First-principles data

Formula & Symmetry & System & Functional & Remark & Result & expt. \\
\hline
ScTaCoSi2 & C2/m & - & DFT (PBEsol) & - & formation energy from the elements -0.8 eV atom⁻¹ & - \\
Fe4Zr5Si3 & C2 & - & DFT (PBEsol) & - & volume per atom 18 Å³/atom & - \\
CaI2 & Pnma & - & DFT (PBEsol) & doubtful & volume per atom 40 Å³/atom & - \\
CaSr$_5$ & P4/mmm, tetragonal & - & DFT (PBEsol) & - & C33 16.04 GPa; C44 15.25 GPa; ν$_H$ 0.284 & - \\
HfPt$_7$ & I4/mmm, tetragonal & - & MACE-MPA-0 (machine-learned potential) & - & formation energy from the elements -0.6 eV atom⁻¹ & - \\
Sn5C4Si & Cm & - & hybrid DFT (HSE06) & doubtful: it includes the strain energy of another functional's geometry & formation energy from the elements 0.8 eV atom⁻¹ & - \\
C$_{10}$H$_{18}$Br$_2$N$_4$S$_2$Sn & P$\bar{1}$, triclinic & -1.2% uniaxial strain along [010] & r²SCAN+D3(BJ) & doubtful: the cell's symmetry or starting geometry may have kept it from a lower structure & calculated lowest direct bandgap 3.776 eV & - \\
FeMn$_2$Ni$_8$Pt & Cm, monoclinic & +1.6% biaxial strain in the (100) plane & hybrid DFT (HSE06) & - & mean density of states in a window of roughly ±0.4 eV centred on E$_F$ 0.206 states/eV per atom; spin polarization around the Fermi energy 0.31 %; highest spin magnetic moment among all atomic sites 3.942 μ_B & - \\
AlIrLiNb & P4$_2$22, tetragonal & - & DFT (LDA) & doubtful: it includes the strain energy of another functional's geometry & relative energy vs. F$\bar{4}$3m ordering 369.5 meV per atom & - \\
O$_6$PdSb$_2$Sr & R3, rhombohedral & - & rSCAN & - & orientationally averaged effective hole mass (harmonic average) 4.474 m0 & - \\
LaSbS & P4/nmm & - & DFT (PBEsol) & doubtful & mean density of states in a window of roughly ±0.4 eV centred on E$_F$ 0.126 states/eV per atom & - \\
CoFe$_6$Ni$_6$PdPt$_2$ & Cm, monoclinic & - & DFT (r2SCAN) & - & volume per atom 12 Å³/atom & - \\
PtCuPTe2 & Cmc21 & +2% biaxial strain in the (100) plane, other dimensions held & PET-OMat-S (machine-learned potential) & - & total energy per atom referenced to zero strain 10.05 meV per atom; mean in-plane stress σ$_∥$ (positive = tensile) 3.470 GPa & - \\
BFeY & P4/nmm, tetragonal & +1% biaxial strain in the (001) plane & PBEsol+DMFT & - & long-time d-shell moment in the paramagnet (maximum over sites) 0.393 μ_B; largest instantaneous d-shell moment m$_{inst}$ 1.747 μ_B; quasiparticle mass enhancement factor m*/m$_b$ 1.307 & - \\
hexagonal NiSe & P63/mmc & - & SOGGA & - & formation energy from the elements -0.3 eV atom⁻¹ & NiSe (phase not stated): formation enthalpy -14.7 kcal/mol (precipitated) \\
C2H6Cl2SO & P21 & at 2 GPa & r²SCAN+D3(BJ) & - & frequency of the lowest Γ-point optical mode (negative values denote imaginary frequencies) 47.94 cm^-1 & - \\